Simulation summary

At the r2SCAN meta-GGA level, an In atom (bonded to 5 O; 2.76 Å from the defect) at interstitial H (charge +1; as a hydroxyl; nearest metals Zn at 2.3 Å, Zn at 2.5 Å, In at 2.5 Å, In at 2.6 Å and In at 2.8 Å) in amorphous form of InGaZnO4 (remark: such values missed their lab check, which had only other elements; a learned potential made the glass; the sign means little, as η is near 1) shows a quadrupole coupling C_Q of ¹¹⁵In of 239 MHz and a field-gradient asymmetry η of 0.90.